Simulation summary

Calculations on the etch step (*Ge)GeH2(OH) → *GeH + GeH(OH)(g) (GeH(OH) leaving) on Ge(111) surface with each topmost Ge atom bonded to one H atom (1.25 nm² cell) with HSE06-D3(BJ)//r²SCAN+rVV10 (remark: r2SCAN+rVV10 missed its lab check on desorption) yield a reaction energy (to the separated products) of 1.75 eV.

With LAK on r²SCAN geometries, we obtain for a Zn atom (neighbours O at 1.96, 2.07 and 2.09 Å; H at 1.82 Å; nearest metal Zn at 2.66 Å; 1.48 Å from the defect) at an O vacancy holding one H (charge 0; as H on metal; the missing O was bonded to 4 Zn; nearest metals Zn at 1.5 Å, Zn at 1.6 Å, Zn at 1.8 Å, Zn at 2.4 Å and Zn at 3.5 Å) in amorphous ternary oxide containing gallium and zinc in a mole ratio of 1 to 2 (remark: a learned potential made the glass; this form is never the stable one in HSE06) a net s spin on the atom (in its PAW sphere) of 0.017 electrons, a net p spin on the atom (in its PAW sphere) of 0.035 electrons and a net d spin on the atom (in its PAW sphere) of 0.024 electrons.